Crystal  Theory  Remark  k_hop per path along the easiest direction (T = 25 °C) [s⁻¹]  k_hop per path along the easiest direction (T = 100 °C) [s⁻¹]  k_hop per path along the easiest direction (T = 250 °C) [s⁻¹]  k_hop per path along the easiest direction (T = 400 °C) [s⁻¹]
isolated Pt adatom on single-layer MoSe2  transition-state theory on rev-vdW-DF2 with r²SCAN+rVV10's prefactor  the same calculation in r2SCAN+rVV10 missed its lab check on barriers  970  86000  1.4e+07  2.4e+08
isolated Cu atom on Pt(111) precovered with 1/4 monolayer of N  transition-state theory on PBEsol with r²SCAN+rVV10's prefactor  not checked against measurements; the added element's arrangement is assumed  8.2e+06  1.1e+08  2e+09  9.9e+09